DFT results

Compound, Symmetry, Case, Functional, Lattice constant a [Å], Lattice constant b [Å], Lattice constant c [Å], Mean distance from the doped site to its 11 nearest neighbours [Å], Change in volume per atom [%]
Pd4Ni2Ge2Si, Amm2, "Ir-on-Pd substitution (IrPd) (site 1 of 3), on 1 of 16 sublattice sites", DFT (r2SCAN), 3.549, 10.72, 6.448, 2.697, 0.002